magnesium oxide (MgO), Mn(Mg) defect, charge state +2, 3 unpaired electrons, free-carrier scattering neglected, defect concentration 1 × 10²⁰ cm⁻³ by PBEsol (partly with r2SCAN force constants) + T-matrix and Boltzmann transport (remark: the same calculation in r2SCAN missed its lab check on dopants that give free carriers; the defect's scattering is probably a little low; leaves out scattering by the defect's spin or reorientation) -> suppression of the phonon thermal conductivity at 300 K 18 %, 1/κ_defective − 1/κ_pristine at 300 K 4.2 m K/kW
gaseous ZrClI⁺, doublet, cation of: chloroiodozirconium by ωB97X-D3(BJ) -> harm. freq. (mode 1/3, ascending) 77 cm^-1, harm. freq. (mode 2/3, ascending) 293 cm^-1, harm. freq. (mode 3/3, ascending) 470 cm^-1
amorphous mixed oxide of indium, gallium and zinc in the atomic proportions 3:1:1, Zn atom (bonded to 4 O; to 5 O without the defect; 2.34 Å from the defect) at an O vacancy holding two H (charge +2; as one H on metal and a hydroxyl; the missing O was bonded to 3 In; nearest metals In at 1.8 Å, In at 2.5 Å, In at 2.7 Å, Zn at 3.3 Å and In at 3.5 Å) by HSE06 on r2SCAN geometries (remark: such values missed their lab check; a learned potential made the glass) -> ⁶⁷Zn quadrupolar coupling constant C_Q 31.7 MHz
the gas-phase ligand exchange SiH(CH3)3 + Zn(C2H5)2 → SiH(CH2CH3)(CH3)2 + Zn(C2H5)(CH3) by r2SCAN-D4//ωB97X-D3(BJ) (remark: not checked against measurements) -> enthalpy of reaction at 298 K -8.0 kJ/mol